We ran r2SCAN + one-dimensional multiphonon theory with HSE06 coupling on interstitial H (H$_{\mathrm{i}}$) in c-BN (μ$_{tot}$(q = 0) = 1 μB, μ$_{tot}$(q = -1) = 0 μB, q = -1 in a metastable atomic configuration) (remark: such values missed their lab check badly, and real capture can be far faster) and found that its electron capture cross-section σ$_{n}$ at 300 K via direct multiphonon emission, defect charge q = 0 before capture is 2e-14 cm².